With r2SCAN, we obtain for AgPd2La2 (space group P4/mbm) an Im ε_inter at ħω = 3 eV of 9.7 and an Im ε_inter at ħω = 5 eV of 7.1.

With r2SCAN, we obtain for AgCu3V4O12 (space group Im-3) an Im ε_inter at ħω = 0.5 eV of 27, an Im ε_inter at ħω = 0.75 eV of 12, an Im ε_inter at ħω = 1 eV of 10, an Im ε_inter at ħω = 1.25 eV of 6.6, an Im ε_inter at ħω = 1.5 eV of 7.0 and an Im ε_inter at ħω = 2 eV of 8.5.

Calculations on Pt5SiBi (space group P4/mmm) with r2SCAN yield an Im ε_inter at ħω = 3 eV of 16 and an Im ε_inter at ħω = 5 eV of 7.6.

With r2SCAN, we obtain for CoCrVSi (space group F-43m) an Im ε_inter at ħω = 0.5 eV of 1.7, an Im ε_inter at ħω = 0.75 eV of 12, an Im ε_inter at ħω = 1 eV of 39, an Im ε_inter at ħω = 1.25 eV of 41, an Im ε_inter at ħω = 1.5 eV of 48 and an Im ε_inter at ħω = 2 eV of 22.

Calculations on Ga5Zn4Ag (space group C2/m) with r2SCAN yield an Im ε_inter at ħω = 0.5 eV of 202, an Im ε_inter at ħω = 0.75 eV of 117, an Im ε_inter at ħω = 1 eV of 74, an Im ε_inter at ħω = 1.25 eV of 50, an Im ε_inter at ħω = 1.5 eV of 35 and an Im ε_inter at ħω = 2 eV of 23.

With r2SCAN, we obtain for SrInGa2 (space group Pnma) an Im ε_inter at ħω = 3 eV of 17 and an Im ε_inter at ħω = 5 eV of 5.4.

Calculations on Pt4MgSc5 (space group P4/mmm) with r2SCAN yield an Im ε_inter at ħω = 0.5 eV of 57, an Im ε_inter at ħω = 0.75 eV of 27, an Im ε_inter at ħω = 1 eV of 28, an Im ε_inter at ħω = 1.25 eV of 19, an Im ε_inter at ħω = 1.5 eV of 13 and an Im ε_inter at ħω = 2 eV of 9.6.

Calculations on Ga3Pd2Y3Ge (space group P-62m) with r2SCAN yield an Im ε_inter at ħω = 3 eV of 17 and an Im ε_inter at ħω = 5 eV of 7.3.

Calculations on Pd2Mg5Ba (space group Immm) with r2SCAN yield an Im ε_inter at ħω = 0.5 eV of 99, an Im ε_inter at ħω = 0.75 eV of 60, an Im ε_inter at ħω = 1 eV of 39, an Im ε_inter at ħω = 1.25 eV of 24, an Im ε_inter at ħω = 1.5 eV of 17 and an Im ε_inter at ħω = 2 eV of 7.5.

With r2SCAN, we obtain for Pd2Sc (space group C2/m) an Im ε_inter at ħω = 0.5 eV of 24, an Im ε_inter at ħω = 0.75 eV of 26, an Im ε_inter at ħω = 1 eV of 28, an Im ε_inter at ħω = 1.25 eV of 22, an Im ε_inter at ħω = 1.5 eV of 18 and an Im ε_inter at ħω = 2 eV of 19.

With r2SCAN, we obtain for AuRhMg3 (space group Cmcm) an Im ε_inter at ħω = 3 eV of 12 and an Im ε_inter at ħω = 5 eV of 3.6.

With r2SCAN, we obtain for EuAg5 (space group P6/mmm) an Im ε_inter at ħω = 3 eV of 2.4 and an Im ε_inter at ħω = 5 eV of 4.3.

With r2SCAN, we obtain for Sn4Ni2La3 (space group C2/m) an Im ε_inter at ħω = 3 eV of 13 and an Im ε_inter at ħω = 5 eV of 8.5.

With r2SCAN, we obtain for FeMn2Cr (space group P4/mmm) an Im ε_inter at ħω = 0.5 eV of 32, an Im ε_inter at ħω = 0.75 eV of 38, an Im ε_inter at ħω = 1 eV of 26, an Im ε_inter at ħω = 1.25 eV of 18, an Im ε_inter at ħω = 1.5 eV of 20 and an Im ε_inter at ħω = 2 eV of 22.

Calculations on Ga8Pt6Mg (space group R-3) with r2SCAN yield an Im ε_inter at ħω = 3 eV of 17 and an Im ε_inter at ħω = 5 eV of 7.8.

Calculations on NbVCSe2 (space group P3m1) with r2SCAN+rVV10 yield an Im ε_inter at ħω = 0.5 eV of 42, an Im ε_inter at ħω = 0.75 eV of 27, an Im ε_inter at ħω = 1 eV of 25, an Im ε_inter at ħω = 1.25 eV of 16, an Im ε_inter at ħω = 1.5 eV of 9.7 and an Im ε_inter at ħω = 2 eV of 16.

With r2SCAN, we obtain for CoLaGeSi2 (space group I4mm) an Im ε_inter at ħω = 3 eV of 15 and an Im ε_inter at ħω = 5 eV of 11.

With r2SCAN, we obtain for IrNi2Y2 (space group C2/c) an Im ε_inter at ħω = 3 eV of 14 and an Im ε_inter at ħω = 5 eV of 7.5.

Calculations on GaAg6Mg5 (space group Immm) with r2SCAN yield an Im ε_inter at ħω = 3 eV of 6.8 and an Im ε_inter at ħω = 5 eV of 2.1.

With r2SCAN, we obtain for Mg4Ag (space group R-3m) an Im ε_inter at ħω = 3 eV of 2.4 and an Im ε_inter at ħω = 5 eV of 0.82.

With r2SCAN, we obtain for Sc6Sn2Ge (space group P-62m) an Im ε_inter at ħω = 3 eV of 11 and an Im ε_inter at ħω = 5 eV of 9.1.

Calculations on TaNiIrGa (space group I-4m2) with r2SCAN yield an Im ε_inter at ħω = 0.5 eV of 11, an Im ε_inter at ħω = 0.75 eV of 17, an Im ε_inter at ħω = 1 eV of 18, an Im ε_inter at ħω = 1.25 eV of 25, an Im ε_inter at ħω = 1.5 eV of 33 and an Im ε_inter at ħω = 2 eV of 34.

Calculations on ScNiBC (space group P4/nmm) with r2SCAN yield an Im ε_inter at ħω = 3 eV of 12 and an Im ε_inter at ħω = 5 eV of 7.6.

With r2SCAN+U, we obtain for Co4Nd2Ba2O11 (space group P2/m) an Im ε_inter at ħω = 3 eV of 4.6 and an Im ε_inter at ħω = 5 eV of 1.4.